DFT results

## AlAsO4 [P21], on the lattice of AlPO4
r²SCAN results
remark: without LO-TO splitting
highest optical phonon frequency at Γ: 1119 cm⁻¹

## trigonal ordered Ga0.5Al0.5As0.5Sb0.5 [P3m1, #156]
r²SCAN results
calculated energy gap: 0.69 eV